Calculations on AlInCdO4 (Imma) with MACE-MPA-0 (machine-learned potential) yield a bulk modulus of 142 GPa.

With MACE-MPA-0 (machine-learned potential), we obtain for GaInSc3Zr (P3m1) a bulk modulus of 71 GPa.